{"formula": "Zn adatom on Zn(1 ML)/Cu(100), pseudomorphic", "xc": "RPBE", "remark": "the same calculation in r2SCAN+rVV10 missed its lab check on metal adatoms; the added element's arrangement is assumed", "adsorption energy from the free atom (negative if bound) [eV]": -0.294}
{"formula": "isolated Mo adatom on one Pd layer pseudomorphic with W(110)", "xc": "GGA-PBEsol", "remark": "the same calculation in r2SCAN+rVV10 missed its lab check on metal adatoms; functionals disagree on its spin; the added element's arrangement is assumed", "adsorption energy from the free atom (negative if bound) [eV]": -3.365}
{"formula": "zinc adatom on cobalt (0001)", "xc": "r2SCAN+rVV10", "remark": "this method missed its lab check on metal adatoms", "adsorption energy from the free atom (negative if bound) [eV]": -1.764}
{"formula": "individual Ru atom on an uncovered GaAs(110) substrate", "xc": "r2SCAN+rVV10", "remark": "this method missed its lab check on metal adatoms; it lies within the top layers, so is no ordinary adatom; functionals disagree on its spin", "adsorption energy from the free atom (negative if bound) [eV]": -4.235}
{"formula": "ruthenium adatom on rhodium (111)", "xc": "RPBE", "remark": "the same calculation in r2SCAN+rVV10 missed its lab check on metal adatoms; functionals disagree on its spin", "adsorption energy from the free atom (negative if bound) [eV]": -3.979}
{"formula": "isolated Ir adatom on Ir(111) with 0.25 ML of Al substituted into the surface layer", "xc": "GGA-PBEsol", "remark": "the same calculation in r2SCAN+rVV10 missed its lab check on metal adatoms; the added element's arrangement is assumed", "adsorption energy from the free atom (negative if bound) [eV]": -6.411}
{"formula": "a single H adatom on Ag(111)", "xc": "GGA-PBEsol", "remark": "not checked against measurements", "adsorption energy from the free atom (negative if bound) [eV]": -2.299}
{"formula": "a single Ru adatom on Ta(110) under 1.5% of biaxial compression", "xc": "r2SCAN+rVV10", "remark": "this method missed its lab check on metal adatoms", "adsorption energy from the free atom (negative if bound) [eV]": -6.934}
{"formula": "fluorine adatom on molybdenum (110)", "xc": "r2SCAN+rVV10", "remark": "not checked against measurements", "adsorption energy from the free atom (negative if bound) [eV]": -5.144}
{"formula": "lone Mo adatom on the Cr-alloyed Ru(0001) surface, with Cr in 25% of top-layer sites", "xc": "GGA-PBEsol", "remark": "the same calculation in r2SCAN+rVV10 missed its lab check on metal adatoms; the added element's arrangement is assumed", "adsorption energy from the free atom (negative if bound) [eV]": -6.159}
{"formula": "a single Si adatom on bare tetragonal W2N(001), of the β-Mo2N type", "xc": "RPBE", "remark": "not checked against measurements; the surface is metastable, as it has a lower form", "adsorption energy from the free atom (negative if bound) [eV]": -5.332}
{"formula": "single Zn adatom on monolayer MoS2", "xc": "r2SCAN+rVV10", "remark": "this method missed its lab check on metal adatoms", "adsorption energy from the free atom (negative if bound) [eV]": -0.192}
{"formula": "one Ag adatom on Cl/Si(100)-(2×1) with Cl–Si–Si–Cl dimers", "xc": "rev-vdW-DF2", "remark": "the same calculation in r2SCAN+rVV10 missed its lab check on metal adatoms", "adsorption energy from the free atom (negative if bound) [eV]": -1.167}
{"formula": "hydrogen adatom on aluminum (111)", "xc": "r2SCAN+rVV10", "remark": "not checked against measurements", "adsorption energy from the free atom (negative if bound) [eV]": -2.144}